compound, symmetry, case, functional, result
(112̄0) PdLaAs surface, #194, slab thickness = 4.4 Å, DFT-PBEsol, electron affinity χ 3.56 eV
Sn4SbAs2, I-42m, "(101) surface, 10.5 Å film", DFT (LDA), electron work function 4.47 eV
ordered GaSe₀.₆₂₅S₀.₃₇₅, #156, -, SevenNet-0+D3(BJ) (machine-learned potential), formation energy -0.62 eV/atom
NiCuCo₂P₂, #115, -, vdW-DF2, mean density of states in a window of roughly ±0.4 eV centred on E_F 0.476 states/eV per atom